First-principles data

trigonal LiMgTeI [No. 156] was studied in HSE, where its computed VBM–CBM gap equals 3.6 eV.
monoclinic ScInCl₄Br₂ [No. 5] was studied in r2SCAN+D3(BJ), where its V/N equals 28 Å³/atom.